Computed values

Task: estimate the r2SCAN+rVV10 on rev-vdW-DF2 geometries result for an ordered monolayer of the phosphonic acid C4H11O3P (R-PO(OH)2 → RPO3H* + ½ H2, R = butyl) on pristine (111) facet of Al (packing density 4.15 molecules/nm², 2 per supercell) (remark: not checked against measurements).
Answer: work function Φ of the uncoated substrate 4.15 eV